Computed values

Within rev-vdW-DF2, a neutral Te antisite on the Sn site in tetragonal CdSn2Te3 in I4/mmm, #139 (30-site supercell) is found to have a DOS within ~0.4 eV of EF of 0.251 states/eV per atom.